Simulation summary

Ba2Ca3Ga2 in C2/m
functional: DFT (r2SCAN)
electric field gradient (EFG) Vzz at barium nuclei: 4.93 ×10²¹ V/m²
Ba quadrupolar asymmetry parameter ηQ: 0.71
magnitude of CQ(Ba): 28.1 MHz
Ba NQR frequency ν_NQR (highest line): 15.2 MHz
electric field gradient (EFG) Vzz at gallium nuclei: -6.27 ×10²¹ V/m²
Ga quadrupolar asymmetry parameter ηQ: 0.95